We ran rev-vdW-DF2//r2SCAN+rVV10 on the etch step (*CH2)(*O)2SiF + H2O(g) → (*O)2SiF(OH) + *CH3 (H2O breaking the Si-C back bond; CH2 in place of one of the site's O neighbours) on OH-terminated α-cristobalite SiO2(101) (4.9 single silanols/nm²) (1.63 nm² cell) (remark: r2SCAN+rVV10 missed its lab check on barriers) and found that its E_a from the adsorbed state is 2.45 eV, its energy of the TS referenced to the separated reactants is 1.90 eV and its E_a,rev is 1.78 eV. We ran HSE06 on r2SCAN geometries on an O atom (bonded to 2 In and 2 Zn; 2.45 Å from the defect) at an O vacancy holding one H (charge -1; as H on metal; the missing O was bonded to 3 In and 1 Ga; nearest metals Ga at 1.6 Å, In at 2.2 Å, In at 2.4 Å, In at 2.5 Å and Ga at 3.4 Å) in amorphous 2:1:2 indium-gallium-zinc oxide (remark: such values missed their lab check; a learned potential made the glass; the structure isn't a minimum in HSE06; it may ionize in a larger cell; metals trap two of the electrons, and in HSE06 such forms are almost never as stable as charge +1) and found that its ¹⁷O quadrupolar coupling constant C_Q is 2.36 MHz. When dissociative electron attachment to gas-phase GeCl3(O2CH) forming O2CH⁻ and GeCl3 is calculated with PBE0-D3(BJ)//ωB97X-D3(BJ) (remark: not checked against measurements), the thermodynamic threshold (T = 0 K) is 0.24 eV. When clean RuAl(110) with adsorbed CH2 (coverage 1.00 per nm², intact) is calculated with r2SCAN+rVV10 (remark: this method missed its lab check), the electronic adsorption energy ΔE_ads, exothermic negative is -4.38 eV. When the asymmetric 45.0° grain boundary (4 -4 1)/(-1 -14 10) (Σ99) in fluorite CoSi2 is calculated with r²SCAN (remark: not checked against measurements), the grain boundary energy is 1.41 J m-2. We ran r2SCAN+rVV10 on rev-vdW-DF2 geometries on an ordered monolayer of the phosphonic acid C4H11O3P (R-PO(OH)2 → RPO3H* + H*, R = butyl, H* on a surface anion) on clean Cu2O(111) surface (4.84 molecules per nm², 3 per cell) (remark: this kind of calculation missed its lab check; such changes were mostly too negative; a non-stoichiometric surface may be more stable; not every molecule is bonded to the surface; protons moved, so the layer isn't quite the equation's product; includes a rearrangement of the surface) and found that its work function shift ΔΦ on coating (vacuum-level step, excluding band bending) is -1.31 eV. When the HF-induced splitting of the Si–N bond in a water-solvated silicon nitride cluster (SiF3-N(SiH3)2) (3 further explicit waters, etchant at 1 mol/L, associative path) is calculated with ωB97M-V/SMD//B3LYP-D4 (remark: this method missed its lab check), the E_el(INT3, adduct) − E_el(separated reactants) is -100.5 kJ/mol, the electronic energy of the fourth saddle point (Si–N dissociation step) relative to the separated-reactant asymptote is -77.1 kJ/mol and the electronic energy change from the isolated reactants to the product complex is -99.8 kJ/mol. When polar orthorhombic (Pca21) HfO2 with Sr on 6.25% of the cation sites and compensating vacancies on 3.12% of the O sites (stress-free, one quasi-random Hf30Sr2O62 cell, single domain, axis 1 the long one and 3 along the polarization as counted from fluorite) is calculated with r²SCAN (remark: not checked against measurements), the piezoelectric strain coefficient d33 is -1.7 pm/V, the piezoelectric strain coefficient d31 is -2.9 pm/V, the piezoelectric strain coefficient d32 is -3.0 pm/V, the piezoelectric strain coefficient d15 is -5.2 pm/V, the piezoelectric strain coefficient d24 is 4.9 pm/V and the effective d33,f of a film clamped by its substrate, along c is -3.47 pm/V. We ran ωB97M-V//ωB97X-D3(BJ) on the gas-phase dissociation GeH3(OH)⁻ → GeH3⁻ + OH (remark: not checked against measurements; the ion is at best metastable) and found that its dissociation energy at 0 K is 1.85 eV. When SiHMe3 adsorbed on a free monolayer of WSe2 (coverage 0.66 per nm², intact) is calculated with ωB97M-V//r2SCAN+rVV10 (remark: not checked against measurements), the electronic adsorption energy ΔE_ads, exothermic negative is -0.42 eV. When Sn_In in bixbyite diindium trioxide (Ia-3, #206) (S6-symmetric In site, charge +1, no free-carrier scattering, 1e20 defects/cm³) is calculated with PBEsol (partly with r2SCAN force constants) + T-matrix and Boltzmann transport (remark: the same calculation in r2SCAN missed its lab check on dopants that give free carriers; the defect's scattering is probably a little low), the mean defect-induced phonon scattering rate at 0.5 THz is 0.0021 ns⁻¹, the mean defect-induced phonon scattering rate at 1 THz is 0.031 ns⁻¹, the mean defect-induced phonon scattering rate at 1.5 THz is 0.16 ns⁻¹, the mean defect-induced phonon scattering rate at 2 THz is 0.51 ns⁻¹, the mean defect-induced phonon scattering rate at 3 THz is 6.4 ns⁻¹ and the mean defect-induced phonon scattering rate at 4 THz is 10 ns⁻¹. When the reaction Ga(CH3)2* → GaCH3* + CH3* (decomposition of an adsorbed fragment; the group's CH3 moves to a surface Ga atom that is bonded to its site, and its Ga atom bonds to a surface As atom that is two bonds from its site) at two bonded surface atoms (Ga-CH3 and As-Ga(CH3)2) on otherwise uncovered (110) surface of GaAs (1.35 nm² cell) is calculated with r2SCAN+rVV10, the zero-point correction to the activation barrier is -0.02 eV and the ZPE contribution to the reaction energy ΔE is 0.00 eV. We ran harmonic transition-state theory on optB88-vdW//rev-vdW-DF2 on loss of one H atom from adsorbed SiH2 to the surface, forming SiH* and H*, on Si-terminated Mo5Si3(110) (remark: the same calculation in rev-vdW-DF2 missed its lab check on barriers) and found that its log₁₀ of the forward rate constant k_f (s⁻¹) at 200 °C is 8.8, its log₁₀ of the forward rate constant k_f (s⁻¹) at 300 °C is 9.4, its log₁₀ of the forward rate constant k_f (s⁻¹) at 400 °C is 9.9 and its log10(k_rev/s⁻¹) at 300 °C, per site at unit coverages is 7.5. When Cr_Ga in beta-gallium sesquioxide (C2/m, #12) (charge 0, spin 3/2, on the Ga site with 6 O at a mean 2.00 Å, about Cs symmetry, nucleus: Ga with 6 O at 1.94 to 2.09 Å, 3.04 Å from the atom with the most spin, mean of 2 alike) is calculated with DD-PBE0 on HSE06 geometries, the ⁶⁹Ga quadrupole coupling constant is 11.2 MHz and the Voronoi spin population of the atom is 0.004 electrons. When the band of the wag of SiH2 bonded to two Si (mixed with the bend of SiH bonded to Cl and two Si; one mode per cell) at the reacting site before the step Cl* + H* → HCl(g) (with both atoms from the first of two neighbouring top atoms that aren't dimerised (SiH-Cl and SiH-H); each site atom also has an outer H) on Si (001) (2×1 phase, H-capped elsewhere) (2.4 nm² cell) is calculated with rev-vdW-DF2, the harmonic wavenumber is 629 cm^-1. We ran CCSD(T)//ωB97X-D3(BJ) on dissociative electron attachment to gas-phase WF4Cl yielding WF3Cl⁻ + F (remark: not checked against measurements) and found that its thermodynamic threshold (T = 0 K) is 2.35 eV. We ran scalar-relativistic r2SCAN on an isolated pair of neutral Cr and Bi atoms (lowest electronic state found, relative to the separate atoms) (remark: not checked against measurements) and found that its pair potential V(r) at r = 0.3 Å is 10993.5 eV, its pair potential V(r) at r = 0.35 Å is 7290.1 eV, its pair potential V(r) at r = 0.4 Å is 4984.1 eV, its pair potential V(r) at r = 0.45 Å is 3532.5 eV, its pair potential V(r) at r = 0.5 Å is 2571.6 eV and its pair potential V(r) at r = 0.6 Å is 1408.9 eV. When wurtzite Al0.67Sc0.33N with Ga on 16.7% of the cation sites ((0001) film at 0% biaxial strain, one quasi-random Al24Sc16Ga8N48 cell) is calculated with r2SCAN+rVV10, the effective coordination number of nitrogen is 3.8 and the d_mean(N), bond length is 1.956 Å. We ran B2GP-PLYP-D3(BJ)//ωB97X-D3(BJ) on the gas-phase dissociative electron attachment e⁻ + MoOCl(OMe) → MoCl(OMe)⁻ + O (remark: not checked against measurements) and found that its thermodynamic threshold (T = 0 K) is 5.55 eV. We ran r2SCAN+rVV10 on O2 on S's site in free-standing monolayer 1T-HfS2 (remark: a lower bound, as the guest's own compounds aren't counted; not checked against measurements) and found that its E_form of the neutral defect, Hf-rich, O reference: O2 gas is -6.29 eV and its E_form of the neutral defect, S-rich, O reference: O2 gas is -3.69 eV. We ran RPBE//rev-vdW-DF2 on H2 adsorbed on the Ru(0001) surface with 1.3 preadsorbed Cp ligands per nm² (1.59 nm² cell) (remark: the same calculation in rev-vdW-DF2 missed its lab check on clean surfaces) and found that its adsorbate binding energy (negative = attractive) is -0.21 eV. When H_i in rhombohedral perovskite lanthanum aluminium oxide (charge +1) is calculated with r²SCAN (remark: such values missed their lab check), the O 1s XPS binding energy shift from the pristine host (initial-state approximation, one atom 3.0 Å away from the defect center) is 0.09 eV, the initial-state O 1s BE shift vs. pristine bulk (one atom at 3.2 Å from the defect center, lower-valued of 2 distinct environments there) is 0.04 eV, the O 1s BE(defective) − BE(pristine), initial state only, single atom, higher-valued of 2 kinds of site at 3.2 Å from the defect centre is 0.18 eV, the O 1s XPS binding energy shift from the pristine host (initial-state approximation, one atom 3.6 Å away from the defect center) is 0.27 eV and the O 1s XPS binding energy shift from the pristine host (initial-state approximation, one atom 4.8 Å away from the defect center) is 0.21 eV. We ran HSE06 on r2SCAN geometries on a Zn atom (neighbours O at 1.84, 1.88 and 2.01 Å; nearest metal Ga at 3.13 Å; 2.01 Å from the defect) at an O vacancy (charge +1; the missing O was bonded to 1 In, 1 Ga and 1 Zn; nearest metals In at 2.0 Å, Zn at 2.0 Å, Ga at 2.6 Å, Ga at 3.2 Å and In at 3.8 Å) in a-InGaZnO4 obtained at a quenching rate of 3 K ps⁻¹ (remark: a learned potential made the glass; it may ionize in a larger cell; this form is never the stable one in HSE06) and found that its atomic s spin population ρ_s in the PAW sphere is 0.009 electrons, its p contribution to the atom's net spin in its projector augmented-wave (PAW) sphere is 0.011 electrons and its d component of the site-projected spin magnetisation (PAW sphere) is 0.005 electrons. We ran r²SCAN on an O atom (bonded to 2 In and 2 Zn at 1.91 to 2.21 Å) in amorphous 10:1:1 indium-gallium-zinc oxide (defect-free, quenched sample 2) (remark: such values missed their lab check; a learned potential made the glass) and found that its ¹⁷O quadrupolar coupling constant C_Q is 2.85 MHz and its asymmetry η_Q of the quadrupole coupling tensor is 0.48.